Within rev-vdW-DF2, Al2Hf4CN (P-3m1) (remark: doubtful: it includes the strain energy of another functional's geometry) is found to have a ΔE_f of -0.97 eV/atom.
PtTiSe4 (P2/m) was studied in MACE-MPA-0 (machine-learned potential) (remark: doubtful: it includes the strain energy of another functional's geometry), where its ΔE_f equals -0.63 eV/atom.
Zr3Hf2N5 (I4/mmm) was studied in DFT (LDA), where its ΔE_f equals -2.44 eV/atom.
Na2Rb3Br5 (I4/mmm) was studied in DFT-PBE, where its ΔE_f equals -1.70 eV/atom.
Al2YN3 (Immm) was studied in MACE-MPA-0 (machine-learned potential), where its ΔE_f equals -1.15 eV/atom.
Within PET-MAD-S 1.6 (machine-learned potential), Sn4CuAu3 (P2/m) is found to have a ΔE_f of -0.08 eV/atom.
Measurements on ZrSiO4 (phase not stated) find a formation enthalpy of -484 kcal/mol (298 K). Within DFT-r2SCAN, ZrSiO4 (P-3m1) is found to have a ΔE_f of -3.02 eV/atom.
Sn2PbSiGe4 (Pm) was studied in DFT (LDA), where its ΔE_f equals 0.16 eV/atom.